First-principles data

Within transition-state theory on r²SCAN+rVV10 (no better than guessing on published processes), the initial uptake of HfI4 after the inhibitor acetic acid (100 Pa; a layer with a one-molecule gap in each cell wherever it stays) on bare Cu(111) vs. a-SiO2 (4.1 OH/nm²) (under 10 Pa of precursor) (remark: this method missed its lab check on sticking probabilities; first steps on ideal surfaces, not a film's selectivity; one patch of a glass that a learned potential made; the reference surface relaxed to a lower form; the slab has a lower form; this approach missed its lab check on selectivity; uptake on Cu(111) is rough; uptake on SiO2 may be too high) is found to have a base-10 logarithm of the uptake rate on Cu(111) relative to SiO2 at 150 °C of -3.4 and a base-10 logarithm of the uptake rate on Cu(111) relative to SiO2 at 250 °C of -3.4.